Computed values

ordered ScSe0.5Te0.5 (C2/m) was studied in r²SCAN+D3(BJ), where its density of states N(E) averaged over approximately E_F ± 0.4 eV equals 0.559 states/eV per atom.